According to PBE0-D3(BJ)//ωB97X-D3(BJ), gaseous Mo(NH2)2 (name: diamidomolybdenum) (remark: not checked against measurements) has an ionisation energy (vertical) of 7.22 eV, an adiabatic ionization energy (AIE) of 6.82 eV, a vertical electron affinity of 0.24 eV, an EA_ad of 0.30 eV and a vertical photodetachment energy of the anion of 0.28 eV.

At the ωB97M-V//ωB97X-D3(BJ) level, gaseous Co(NMe2) (name: (dimethylamido)cobalt) (remark: not checked against measurements; a ground state's spin is unsure; spin-contaminated; not a one-electron transition, so may not be a spectrum's first strong band) shows an ionisation energy (vertical) of 6.76 eV.

At the CCSD(T)//ωB97X-D3(BJ) level, gaseous YCl2(NHMe) (name: dichloro(methylamido)yttrium) (remark: not checked against measurements) shows an ionisation energy (vertical) of 9.17 eV, an adiabatic ionization energy (AIE) of 8.43 eV, a vertical electron affinity of 0.85 eV, an EA_ad of 1.06 eV and a vertical photodetachment energy of the anion of 1.23 eV.

According to r2SCAN-D4//ωB97X-D3(BJ), gaseous MoCl4 (name: molybdenum tetrachloride) (remark: not checked against measurements) has an ionisation energy (vertical) of 8.70 eV, an adiabatic ionization energy (AIE) of 8.61 eV, a vertical electron affinity of 1.71 eV, an EA_ad of 2.51 eV and a vertical photodetachment energy of the anion of 3.07 eV.

According to B2GP-PLYP-D3(BJ)//ωB97X-D3(BJ), gaseous AsOF3 (name: trifluorooxoarsenic) (remark: not checked against measurements) has an ionisation energy (vertical) of 12.99 eV, an adiabatic ionization energy (AIE) of 12.20 eV, a vertical electron affinity of 0.45 eV, an EA_ad of 2.05 eV and a vertical photodetachment energy of the anion of 4.18 eV.

According to ωB97M-V//ωB97X-D3(BJ), gaseous InMe(OiPr) (name: isopropoxo(methyl)indium) (remark: not checked against measurements) has an ionisation energy (vertical) of 7.33 eV, an adiabatic ionization energy (AIE) of 6.35 eV, a vertical electron affinity of 1.31 eV, an EA_ad of 1.78 eV and a vertical photodetachment energy of the anion of 2.12 eV.

According to ωB97M-V//ωB97X-D3(BJ), gaseous PO2F (name: fluorodioxophosphorus) (remark: not checked against measurements) has an ionisation energy (vertical) of 13.12 eV, an adiabatic ionization energy (AIE) of 12.72 eV, a vertical electron affinity of 0.59 eV, an EA_ad of 1.91 eV and a vertical photodetachment energy of the anion of 3.21 eV.

According to ωB97M-V//ωB97X-D3(BJ), gaseous RuBr3 (name: ruthenium tribromide) (remark: not checked against measurements) has an ionisation energy (vertical) of 9.40 eV, a vertical electron affinity of 3.25 eV, an EA_ad of 3.95 eV and a vertical photodetachment energy of the anion of 4.38 eV.

At the CCSD(T)//ωB97X-D3(BJ) level, gaseous CF3CH=CF2 (name: 1,1,3,3,3-pentafluoropropene) shows an ionisation energy (vertical) of 11.36 eV, an adiabatic ionization energy (AIE) of 10.78 eV and an EA_ad of -0.03 eV.

According to ωB97M-V//ωB97X-D3(BJ), gaseous TiCl(OMe)3 (name: chlorotrimethoxotitanium) (remark: not checked against measurements) has an ionisation energy (vertical) of 10.34 eV, an adiabatic ionization energy (AIE) of 9.38 eV, an EA_ad of 1.11 eV and a vertical photodetachment energy of the anion of 1.91 eV.

According to B2GP-PLYP-D3(BJ)//ωB97X-D3(BJ), gaseous GaBr3(NHMe2) (name: tribromo(dimethylamine)gallium) (remark: not checked against measurements) has an ionisation energy (vertical) of 9.89 eV, an adiabatic ionization energy (AIE) of 9.26 eV, an EA_ad of 0.78 eV and a vertical photodetachment energy of the anion of 2.35 eV.

At the PBE0-D3(BJ)//ωB97X-D3(BJ) level, gaseous IrCp(CO)(py) (name: carbonyl(cyclopentadienyl)(pyridine)iridium) (remark: not checked against measurements) shows an ionisation energy (vertical) of 6.01 eV, an adiabatic ionization energy (AIE) of 5.88 eV, a vertical electron affinity of 0.19 eV, an EA_ad of 0.53 eV and a vertical photodetachment energy of the anion of 0.63 eV.